Simulation summary

TiRh2Zn (Fm-3m) was studied in r2SCAN, where its imaginary part of the dielectric constant due to interband transitions at 3 eV equals 23 and its imaginary part of the dielectric constant due to interband transitions at 5 eV equals 8.0.
MgCu2-type lanthanum dialuminide was studied in r2SCAN, where its unscreened intraband plasma energy equals 3.74 eV, its ħω of the lowest plasmon equals 12.98 eV, its −ε_1/ε_2 at 633 nm equals 0.02, its solar absorptance of an opaque sample equals 36 %, its daylight transmission at 10 nm thickness equals 16 % and its mean imaginary dielectric constant ε₂ due to interband transitions at wavelengths of 800 to 2500 nm equals 52.
AlRuCe (#62) was studied in r2SCAN, where its resistivity–mean free path product along the worst axis equals 56.4 ×10⁻¹⁶ Ω m².
InCuBaS3 (#63) was studied in r2SCAN, where its electron effective mass m_n* (density of states) equals 0.29 m0, its N_C (300 K) equals 3.9e+18 per cm³, its energy difference between the first and second conduction bands equals 1.14 eV, its hole effective mass equals 2.0 m0, its DOS effective mass m*_DOS (holes) equals 3.8 m0 and its effective density of states in the valence band at room temperature equals 1.9e+20 per cm³.